Simulation summary

1. β-AgVO3 (Cm): r2SCAN+rVV10 theoretical density 5.62 g cm⁻³, decomposition energy (negative if stable) -14 meV/atom, cohesive energy (E_coh) 5.20 eV atom⁻¹ [expt.: AgVO3 (orthorhombic): density 5.2 g/cm³]
2. Hf4ZrC4 (P-1), (1 0 3) facet: r2SCAN surface energy γ 1.95 J m-2
3. Sr2AlGe3 (Pnma): r2SCAN modulus of rigidity (G) 32 GPa, elastic modulus 79 GPa
4. Li2Cd2O3 (R-3m), (01-15) facet: r2SCAN surface energy γ 0.71 J m-2
5. Ba4P2O (Cmce), (1 1 0) facet: r2SCAN+rVV10 surface energy γ 0.67 J m-2
6. Ba2TeI2 (P-3m1): HSE06 computed smallest direct gap 3.63 eV
7. Mg2Cd3TeS4 (I-4m2): r2SCAN+rVV10 theoretical density 4.16 g cm⁻³, decomposition energy (negative if stable) 51 meV/atom, cohesive energy (E_coh) 3.29 eV atom⁻¹
8. perovskite CaHfS3: r2SCAN+rVV10 theoretical density 4.84 g cm⁻³, decomposition energy (negative if stable) 19 meV/atom, cohesive energy (E_coh) 5.69 eV atom⁻¹